Crystal & Case & Theory & Remark & Trap energy E_T − E_V for the 0/-1 transition, with E_V of 4H-SiC [eV] \\
\hline
Si vacancy with added H near the interface of SiO2 on the polar faces of 4H-SiC & at a depth of 3.2 Å in 4H-SiC, measured from interface 1 between its Si face (0001) and SiO2 & DFT-r2SCAN & one site in one model; a metastable level in HSE06; a broken-symmetry spin state; the same calculation in HSE06 missed its lab check & 0.97 \\